DFT results

Compound  Case  Theory  Remark  Result
splitting of the cyclic adsorbate CH2CHCHCHCHCH into adsorbed C6H6 and one hydrogen adatom on the (110) face of molybdenum  -  harmonic transition-state theory on rev-vdW-DF2  this method missed its lab check on barriers  log10 of the forward rate constant in s⁻¹ (200 °C) 12.9; log10 of the forward rate constant in s⁻¹ (300 °C) 13.0; log10 of the forward rate constant in s⁻¹ (400 °C) 13.0; log10 of the backward rate constant in s⁻¹ (300 °C, per site at unit coverages) 4.5
elementary step CH2CHC(O)CHCHCHC* + O* → CH2CHC(O)CHCCHC* + OH* on Rh(111)  -  harmonic transition-state theory on RPBE//rev-vdW-DF2  -  log10 of the forward rate constant in s⁻¹ (200 °C, per site at unit coverages) -2.4; log10 of the forward rate constant in s⁻¹ (300 °C, per site at unit coverages) 0.4; log10 of the forward rate constant in s⁻¹ (400 °C, per site at unit coverages) 2.3; log10 of the backward rate constant in s⁻¹ (300 °C, per site at unit coverages) 3.2
surface reaction hfac(ads) → CF2C(O)CHC(CF3)O(ads) + F(ads) on Ru(0001)  hfac: hexafluoroacetylacetonate  harmonic transition-state theory on r2SCAN+rVV10//rev-vdW-DF2  the same calculation in rev-vdW-DF2 missed its lab check on barriers  log10 of the forward rate constant in s⁻¹ (200 °C) 5.2; log10 of the forward rate constant in s⁻¹ (300 °C) 6.6; log10 of the forward rate constant in s⁻¹ (400 °C) 7.6; log10 of the backward rate constant in s⁻¹ (300 °C, per site at unit coverages) 0.7
the reaction SiHCH3* → CH3* + SiH* on Cu(111)  -  harmonic transition-state theory on optB88-vdW//rev-vdW-DF2  the same calculation in rev-vdW-DF2 missed its lab check on barriers  log10 of the forward rate constant in s⁻¹ (200 °C) 0.6; log10 of the forward rate constant in s⁻¹ (300 °C) 2.7; log10 of the forward rate constant in s⁻¹ (400 °C) 4.3; log10 of the backward rate constant in s⁻¹ (300 °C, per site at unit coverages) 10.2
dissociation of adsorbed NHNH into 2 adsorbed NH on Ir(111)  -  harmonic transition-state theory on r2SCAN+rVV10//rev-vdW-DF2  the same calculation in rev-vdW-DF2 missed its lab check on barriers  log10 of the forward rate constant in s⁻¹ (200 °C) 2.2; log10 of the forward rate constant in s⁻¹ (300 °C) 4.0; log10 of the forward rate constant in s⁻¹ (400 °C) 5.4; log10 of the backward rate constant in s⁻¹ (300 °C, per site at unit coverages) -10.3; log10 of the reaction probability per collision from the gas (300 °C) 0.0
the reaction CCH2OH* → CH2C* + OH* on Co(0001)  -  harmonic transition-state theory on r2SCAN+rVV10//rev-vdW-DF2  the same calculation in rev-vdW-DF2 missed its lab check on barriers  log10 of the forward rate constant in s⁻¹ (200 °C) 7.6; log10 of the forward rate constant in s⁻¹ (300 °C) 8.4; log10 of the forward rate constant in s⁻¹ (400 °C) 9.0; log10 of the backward rate constant in s⁻¹ (300 °C, per site at unit coverages) -1.8
the reaction Mo((CH3)3CN)(N(CH3)2)* → Mo((CH3)3CN)* + N(CH3)2* on Si-terminated tetragonal MoSi2(112)  -  harmonic transition-state theory on optB88-vdW//rev-vdW-DF2  the same calculation in rev-vdW-DF2 missed its lab check on barriers; only an estimate, as no saddle converged  log10 of the forward rate constant in s⁻¹ (200 °C) 4.5; log10 of the forward rate constant in s⁻¹ (300 °C) 6.0; log10 of the forward rate constant in s⁻¹ (400 °C) 7.0; log10 of the backward rate constant in s⁻¹ (300 °C, per site at unit coverages) 5.6